Calculations on the (11-20) surface of Ga4N3P (R3m) (5.0 Å film) with BEEF-vdW yield an ionization potential (IP) of 5.4 eV.

With r2SCAN+D3(BJ), we obtain for the (0001) surface of CdO (P63/m) (7.4 Å film) an ionization potential (IP) of 5.9 eV.

Calculations on a 2D form of HfSn4SSe9 with MGGAC yield an ionization potential (IP) of 6.7 eV.

With HSE06+D3, we obtain for a 2D form of InSb3STe5 (Cm, monoclinic) (layer count 2) (remark: doubtful) an ionization potential (IP) of 5.3 eV.

Calculations on a 2D form of Hf4SnSe9Te (Cm, monoclinic) (1 ML) with HSE06+D3 yield an ionization potential (IP) of 5.8 eV.

With rev-vdW-DF2, we obtain for a Na2CN2(1 0 0) slab (C2/m, monoclinic) (14.2 Å thick film) an ionization potential (IP) of 4.1 eV.

Calculations on a Cd2ZnSeTe2(0 1 0) slab (Cmc2_1, orthorhombic) (3.8 Å thick film) with WC yield an ionization potential (IP) of 5.6 eV.

Calculations on a BaSr2O3(1 0 0) slab (Immm, orthorhombic) (9.2 Å thick film) with HISS yield an ionization potential (IP) of 4.0 eV.

With DFT-PBEsol, we obtain for a Ba2MgS2I2(1 0 0) slab (I4/mmm, tetragonal) (5.0 Å thick film) an ionization potential (IP) of 5.5 eV.

Calculations on the (100) surface of Mg2CdZn2Te5 (I-4m2) (8.9 Å film) with DFT-r2SCAN yield an ionization potential (IP) of 5.7 eV.

With rVV10, we obtain for a sheet of HfTiS2Se2 (C2/m) (2 layers) an ionization potential (IP) of 5.7 eV.

With DFT (LDA), we obtain for an Ag2HgGeSe2Te2(1 1 0) slab (Fmm2, orthorhombic) (12.3 Å thick film) (remark: doubtful: the cells may differ in a second way, such as a distortion that only some of them made, so their differences needn't come from the stated change) an ionization potential (IP) of 5.6 eV.

Calculations on a sheet of CeH2P2O6 (P-3m1) (3 layers) with DFT-PBEsol yield an ionization potential (IP) of 6.6 eV.

With DFT-r2SCAN, we obtain for a Sr2CeIrO6(0 1 0) slab (P2_1/c, monoclinic) (5.8 Å thick film) an ionization potential (IP) of 4.3 eV.

Calculations on a thin film exposing the (11-20) face of TlCdInBr6 (approx. thickness 10 Å, Cl instead of the outermost Br) with DFT-PBEsol yield an ionization potential (IP) of 7.0 eV.

With DFT-PBEsol, we obtain for a NaSr3Sb2H(1 0 0) slab (Immm, orthorhombic) (9.4 Å thick film) an ionization potential (IP) of 2.5 eV.

With DFT-HSE06, we obtain for a Ca2BiS(11-20) slab (R-3m, rhombohedral) (4.0 Å thick film) an ionization potential (IP) of 3.4 eV.

Calculations on a thin film exposing the (001) face of InI2 (slab thickness of about 11 Å) with DFT-HSE06 yield an ionization potential (IP) of 6.3 eV.

With r2SCAN+rVV10, we obtain for a CaMgGe(0 0 1) slab (Pnma, orthorhombic) (8.3 Å thick film) an ionization potential (IP) of 2.7 eV.

Calculations on the (110) surface of La2RhSn4 (Amm2) (6.5 Å film) with DFT-r2SCAN yield an ionization potential (IP) of 3.8 eV.

With r2SCAN+D3(BJ), we obtain for a CdHg3ZnTe5(11-20) slab (R3m, rhombohedral) (6.8 Å thick film) an ionization potential (IP) of 5.2 eV.

With DFT (LDA), we obtain for the (010) surface of CuVO3 (Cm) (6.3 Å film) an ionization potential (IP) of 5.4 eV.

With SCAN+rVV10, we obtain for the (11-20) surface of Al2PAs (R-3m) (3.6 Å film) an ionization potential (IP) of 4.8 eV.

Calculations on the (100) surface of Cs3AgF4 (Immm) (10.1 Å film) with HISS yield an ionization potential (IP) of 4.9 eV.

With HSEsol+SOC, we obtain for a thin film exposing the (11-20) face of RaO (slab thickness of about 12 Å) an ionization potential (IP) of 2.6 eV.

Calculations on a 2D form of LiH2N (C2/c, monoclinic) (1 ML) with HSE06+D3 yield an ionization potential (IP) of 5.2 eV.

With DFT (LDA), we obtain for an YBiO4(0 0 1) slab (P2/c, monoclinic) (10.9 Å thick film) an ionization potential (IP) of 7.6 eV.

Calculations on a 2D form of Bi4Sb2SeTe8 (Cm, monoclinic) (1 ML) with HSE06+D3(BJ) (remark: doubtful) yield an ionization potential (IP) of 5.6 eV.

With DFT-r2SCAN, we obtain for the (001) surface of KNaZnSe2 (C2/c) (5.4 Å film) an ionization potential (IP) of 4.7 eV.

With HISS, we obtain for the (110) surface of La2Si2O7 (C2/m) (5.7 Å film) an ionization potential (IP) of 6.9 eV.

With DFT-PBEsol, we obtain for a Pb3SnSe4(1 1 0) slab (P4/mmm, tetragonal) (9.1 Å thick film) an ionization potential (IP) of 4.2 eV.

With mBEEF, we obtain for a Sc2Te3(1 0 0) slab (Fddd, orthorhombic) (6.1 Å thick film) an ionization potential (IP) of 5.1 eV.